Calculated properties

- tetragonal scandium titanium nitride Sc$_4$TiN$_5$ (I4/mmm): r²SCAN lattice constant a 3.143 Å, lattice constant c 22.16 Å, density 4.517 g/cm³, mean distance to the nearest neighbour 2.172 Å, shortest distance between two atoms 2.111 Å
- MgNi2Cu3 (P6/mmm): r²SCAN lattice constant a 4.734 Å, lattice constant c 4.023 Å
- Sn3Si5Ge8 (R3m), P substituting for Ge (site 4 of 8), 4.17% P: r²SCAN lattice constant a 4.076 Å, lattice constant c 79.68 Å, mean distance from the doped site to its 4 nearest neighbours 2.397 Å, change in volume per atom -0.375 %
- tetragonal Sc$_2$WRh$_9$ intermetallic (P4/mmm), $\mathrm{Cd_{Sc}}$, 1/8 substitution: r²SCAN lattice constant a 3.870 Å, lattice constant c 11.68 Å, mean distance from the doped site to its 12 nearest neighbours 2.767 Å, change in volume per atom 0.114 %
- HfZrSe3Te (P-3m1), Br substituting for Se (site 1 of 3), 1 in 18: r²SCAN+D3(BJ) lattice constant a 3.806 Å, lattice constant c 25.55 Å, mean distance from the doped site to its 3 nearest neighbours 2.848 Å, change in volume per atom 0.078 %
- HgZn3SSe3 (P1), I substituting for Se (next to 4 Zn), 1 in 12: r²SCAN lattice constant a 4.057 Å, lattice constant b 7.091 Å, lattice constant c 7.139 Å, mean distance from the doped site to its 4 nearest neighbours 2.857 Å, change in volume per atom 3.487 %
- chalcopyrite silver indium diselenide, $\mathrm{Ge_{In}}$, 1/8 substitution: r²SCAN lattice constant a 6.140 Å, lattice constant c 11.84 Å, mean distance from the doped site to its 4 nearest neighbours 2.531 Å, change in volume per atom -0.527 %
- ZrPt5As (P4/mmm): r²SCAN lattice constant a 4.026 Å, lattice constant c 7.188 Å